First-principles data

KCuSe [P63/mmc]
functional: DFT (r2SCAN)
magnetic moment: 0.00 μB per atom

PSI3 [P21/m]
functional: r²SCAN+D4
magnetic moment: 0.00 μB per atom

TlSc(SeO4)2 [P-3m1]
functional: DFT (r2SCAN)
magnetic moment: 0.00 μB per atom

KPt2Te3 [R-3m]
functional: DFT (r2SCAN)
magnetic moment: 0.00 μB per atom

Na5Sc3Mo2Te10 [C2/m]
functional: DFT (r2SCAN)
magnetic moment: 0.00 μB per atom

VMoF6 [Imma]
functional: r²SCAN+U
magnetic moment: 0.62 μB per atom

delta-gallium selenide
functional: HSE06+D3
magnetic moment: 0.00 μB per atom

cubic potassium hexabromoselenate [Fm-3m]
functional: DFT (PBE)
magnetic moment: 0.00 μB per atom

lutetium tantalate (LuTaO4) [P21212]
functional: DFT (r2SCAN)
magnetic moment: 0.00 μB per atom

EuHI [P4/nmm]
functional: r²SCAN+rVV10
magnetic moment: 2.33 μB per atom

AlP3O9 [R32]
functional: r²SCAN+rVV10
magnetic moment: 0.00 μB per atom

BaZrN2 [R-3m]
functional: r²SCAN+rVV10
magnetic moment: 0.00 μB per atom

K4BaU3O12 [Im-3m]
functional: DFT (r2SCAN)
magnetic moment: 0.00 μB per atom

Cs2SrSn4 [Cmcm]
functional: DFT (PBE)
magnetic moment: 0.00 μB per atom

CaAg3Si2 [P6/mmm]
functional: DFT (r2SCAN)
magnetic moment: 0.00 μB per atom

Ba2LaRuO6 [P21]
functional: DFT (r2SCAN)
magnetic moment: 0.00 μB per atom